Computed values

At the HSE06 ΔSCF on r²SCAN+rVV10 geometries level, a Ta atom (in C12H29N3Ta; bonded to 3 N, and to 3 O of the surface) of the adsorbed product of the step O-H* + Ta(NtBu)(NEt2)3 → O-Ta(NtBu)(NEt2)2* + HNEt2 on hydroxylated m-ZrO2(001) at a bridging OH coverage of 7.5 nm⁻² (θ = 0.93 nm⁻²) (remark: not checked against measurements; the product may have lower forms; less sure for a transition metal in a compound) shows a core-level Ta 4f7/2 binding-energy shift (relative to Ta bonded to 4 N in gaseous Ta(NtBu)(NEt2)3) of 0.35 eV.
According to RPBE ΔSCF on r²SCAN+rVV10 geometries, a surface Ta atom (bonded to 5 N, and to C of the adsorbate; 0.6 Å below the adsorbate-free surface's top heavy atom; one of 2 alike) beside intact adsorbed CoCp2 on bare cubic TaN(100), distorted (coverage 0.65 per nm²) (remark: its lab check passed, but had no case like this; the thin slab distorts; the surface is metastable, as it has a lower form; partly dissociated, with a bond stretched by over 18%; the slab is probably too thin, so it may be 0.4 eV off) has a core-level Ta 4f7/2 binding-energy shift (relative to the substrate's own line) of -0.25 eV.